First-principles data

Q: What does r²SCAN give for Pb₂ZrTaO₆ (P4/mmm, #123)?
A: The formation energy is -2.48 eV per atom.

Q: What does vdW-DF give for a sheet of Mg₂GeSe₆S?
A: The orientationally averaged effective hole mass (harmonic average) is 0.654 m₀.

Task: estimate the PBE result for SiGe₅P₈ (Pm, #6).
Answer: mean P-site bond distance (CN = 3) 2.356 Å

Q: What does rigid-ion Morse (force field) give for TiGeO₄ (Cmmm, #65) (at the lattice parameters of SnGeO₄)?
A: The compression modulus is 178 GPa.